Simulation summary

Formula & Space group & Case & Theory & Remark & Result \\
\hline
hexagonal In2 O5 Zn2 & No. 194 & +3% biaxial strain parallel to (0001) & PBEsol+D3 & - & strain energy E$_{s}$ 19.31 meV atom⁻¹; ⟨σ$_{∥}$⟩ (tension positive) 7.564 GPa \\
monoclinic zirconia & No. 14 & +2% axial strain in the [001] direction & MACE-MPA-0 (machine-learned potential) & - & strain energy E$_{s}$ 3.354 meV atom⁻¹; tension-positive uniaxial stress 4.451 GPa \\
trigonal S1 Se1 Sn1 & No. 156 & uniaxially strained by +2.4% along [1$\bar{1}$00], zero transverse strain & PET-MAD-S 1.6+D3(BJ) (machine-learned potential) & - & strain energy E$_{s}$ 5.067 meV atom⁻¹; tension-positive uniaxial stress 2.647 GPa \\
zinc-blende InSb & F-43m & +2.4% uniaxial strain along [111], other dimensions held & PET-MAD-S 1.6 (machine-learned potential) & - & strain energy E$_{s}$ 5.193 meV atom⁻¹; tension-positive uniaxial stress 1.914 GPa \\
orthorhombic Al1 As2 Ga2 P1 & No. 44 & -0.5% biaxial strain parallel to (001) & PET-OMat-S (machine-learned potential) & - & strain energy E$_{s}$ 0.401 meV atom⁻¹; ⟨σ$_{∥}$⟩ (tension positive) -0.558 GPa \\
monoclinic As3 Ga2 In4 P3 & No. 8 & uniaxially strained by +2% along [001], zero transverse strain & r2SCAN & - & strain energy E$_{s}$ 3.048 meV atom⁻¹; tension-positive uniaxial stress 1.990 GPa \\
LaB6 & Pm-3m & +4.5% shear strain between [110] and [001] & PET-OMat-S (machine-learned potential) & - & strain energy E$_{s}$ 5.109 meV atom⁻¹; stress in shear 3.680 GPa \\
orthorhombic chromium trioxide (CrO$_{3}$) & No. 40 & -2.4% biaxial strain parallel to (001) & PET-OMat-S+D3(BJ) (machine-learned potential) & - & strain energy E$_{s}$ 3.322 meV atom⁻¹; ⟨σ$_{∥}$⟩ (tension positive) -1.546 GPa \\
LuNi2B2C & I4/mmm & +1.2% biaxial strain in the (110) plane & PET-OMAD-S (machine-learned potential) & - & strain energy E$_{s}$ 3.644 meV atom⁻¹; ⟨σ$_{∥}$⟩ (tension positive) 4.710 GPa \\
InGa2AlAs4 & Cm & +0.75% uniaxial strain along [001] & PET-OMat-S (machine-learned potential) & - & strain energy E$_{s}$ 0.403 meV atom⁻¹; tension-positive uniaxial stress 0.676 GPa \\
monoclinic hafnium titanate (HfTiO$_{4}$) & No. 7 & +1.2% axial strain in the [010] direction & MACE-MPA-0 (machine-learned potential) & - & strain energy E$_{s}$ 1.004 meV atom⁻¹; tension-positive uniaxial stress 2.410 GPa \\
cubic Au3 Sb4 Y3 & No. 220 & +2.4% biaxial strain parallel to (001) & PET-MAD-S 1.6 (machine-learned potential) & - & strain energy E$_{s}$ 10.88 meV atom⁻¹; ⟨σ$_{∥}$⟩ (tension positive) 2.918 GPa \\
trigonal Al2 Ga1 In1 Sb4 & No. 156 & -3% biaxial (0001) strain at constant perpendicular cell length & PBEsol & doubtful & strain energy E$_{s}$ 22.14 meV atom⁻¹ \\
rhombohedral Mg2 O6 Si1 Ti1 & No. 146 & uniaxially strained by +2.4% along [11$\bar{2}$0], zero transverse strain & PET-OMat-S (machine-learned potential) & - & strain energy E$_{s}$ 5.839 meV atom⁻¹; tension-positive uniaxial stress 7.914 GPa \\
cubic CsPbF3 & Pm-3m & -0.5% uniaxial strain along [111] & LDA & - & strain energy E$_{s}$ 0.102 meV atom⁻¹; tension-positive uniaxial stress -0.137 GPa \\
rutile germanium dioxide & - & +1.6% biaxial strain parallel to (001) & rigid-ion Morse (force field) & - & strain energy E$_{s}$ 7.041 meV atom⁻¹; ⟨σ$_{∥}$⟩ (tension positive) 7.208 GPa \\
orthorhombic Al8 Cu3 Ir1 & No. 21 & -3% biaxial strain parallel to (010) & PBE & doubtful & strain energy E$_{s}$ 19.91 meV atom⁻¹ \\
monoclinic Ni1 Pd1 Si4 Ti2 & No. 6 & +3.6% axial strain in the [001] direction & PET-OMat-S (machine-learned potential) & - & strain energy E$_{s}$ 3.819 meV atom⁻¹; tension-positive uniaxial stress 1.904 GPa \\
Al3PAs2 & Imm2 & +2% uniaxial strain along [100], other dimensions held & GFN1-xTB (tight binding) & - & strain energy E$_{s}$ 3.061 meV atom⁻¹; tension-positive uniaxial stress 2.220 GPa \\
WMoS2Te2 & P3m1 & +4.5% shear strain between [1-100] and [11-20] & rev-vdW-DF2 & - & strain energy E$_{s}$ 9.374 meV atom⁻¹; stress in shear 3.091 GPa \\
Ga2NP & P-4m2 & -1.2% uniaxial strain along [100] & SCAN & - & strain energy E$_{s}$ 0.984 meV atom⁻¹; tension-positive uniaxial stress -1.887 GPa \\
orthorhombic Ta1 Ti1 & No. 65 & uniaxially strained by -2.4% along [100], zero transverse strain & PET-OMAD-S (machine-learned potential) & - & strain energy E$_{s}$ 4.686 meV atom⁻¹; tension-positive uniaxial stress -3.764 GPa \\
hexagonal F1 Mg1 N1 Zn1 & No. 187 & -3% biaxial (0001) strain at constant perpendicular cell length & SevenNet-0 (machine-learned potential) & - & strain energy E$_{s}$ 23.11 meV atom⁻¹; ⟨σ$_{∥}$⟩ (tension positive) -10.69 GPa \\
trigonal In4 S2 Se1 Te1 & No. 156 & +3% biaxial strain parallel to (0001) & MACE-MPA-0+D3(BJ) (machine-learned potential) & - & strain energy E$_{s}$ 11.68 meV atom⁻¹; ⟨σ$_{∥}$⟩ (tension positive) 1.970 GPa \\
orthorhombic boron nitride (BN) & No. 42 & -3.6% biaxial (010) strain at constant perpendicular cell length & GFN1-xTB (tight binding) & - & strain energy E$_{s}$ 90.02 meV atom⁻¹; ⟨σ$_{∥}$⟩ (tension positive) -47.39 GPa \\
rhombohedral C1 Ge4 Si5 & No. 160 & +2% biaxial strain parallel to (0001) & SevenNet-0 (machine-learned potential) & - & strain energy E$_{s}$ 4.346 meV atom⁻¹; ⟨σ$_{∥}$⟩ (tension positive) 1.811 GPa \\
SnSi3O8 & Cmmm & -1% biaxial strain in the (001) plane & rigid-ion Morse (force field) & - & strain energy E$_{s}$ 2.772 meV atom⁻¹; ⟨σ$_{∥}$⟩ (tension positive) -4.913 GPa \\
tetragonal Nb1 O10 Ta1 V2 & No. 75 & strained +2.25% in shear between [100] and [001] & PET-OMAD-S (machine-learned potential) & - & strain energy E$_{s}$ 0.728 meV atom⁻¹; stress in shear 0.791 GPa \\
rhombohedral Al1 In1 O3 & No. 161 & +0.5% biaxial strain parallel to (10$\bar{1}$0) & PBE & - & strain energy E$_{s}$ 0.385 meV atom⁻¹; ⟨σ$_{∥}$⟩ (tension positive) 1.484 GPa \\
trigonal Al5 As5 Ga1 P1 & No. 156 & -2.25% biaxial strain parallel to (0001) & GFN1-xTB (tight binding) & - & strain energy E$_{s}$ 8.651 meV atom⁻¹; ⟨σ$_{∥}$⟩ (tension positive) -3.401 GPa \\
tetragonal Cu1 In5 Se8 & No. 111 & +1% biaxial strain parallel to (001) & PBEsol & - & strain energy E$_{s}$ 0.575 meV atom⁻¹; ⟨σ$_{∥}$⟩ (tension positive) 0.446 GPa \\
scheelite-type hafnium germanate & - & -1.5% biaxial strain parallel to (001) & PET-OMAD-S+D3(BJ) (machine-learned potential) & - & strain energy E$_{s}$ 7.224 meV atom⁻¹; ⟨σ$_{∥}$⟩ (tension positive) -7.768 GPa \\